Computed values

Q: What does MACE-MPA-0 (machine-learned potential) give for Ag2CdZrO4 (space group I-4)?
A: The bulk modulus is 65 GPa.

Task: estimate the DFT (PBEsol) result for tetragonal Heusler FeRh2Sn (remark: not the ground state).
Answer: energy of formation -0.24 eV/atom

Task: estimate the PET-OMat-S (machine-learned potential) result for spinel zinc gallate (space group Fd-3m).
Answer: volume 10.8 Å³/atom

Task: estimate the DFT (PBEsol) result for PtSi2 (space group Pnnm) (remark: without LO-TO splitting).
Answer: top optical phonon 453 cm-1

Task: estimate the HSE12s result for SnPb5SiC (space group I-4).
Answer: theoretical band gap 0.00 eV

Task: estimate the r2SCAN+rVV10 result for In3AlN4 (space group P-43m) ((001) plane strained biaxially by +1%).
Answer: volume 14.2 Å³/atom

Q: What does PBEsol+D3(BJ) give for Cs2RbTlF4 (space group P2/m)?
A: The theoretical smallest direct gap is 4.142 eV.

Q: What does DFT (r2SCAN) give for LaMo2Sn2C (space group P4/mmm)?
A: The lowest optical phonon at the zone centre (negative if imaginary) is 38.07 cm⁻¹.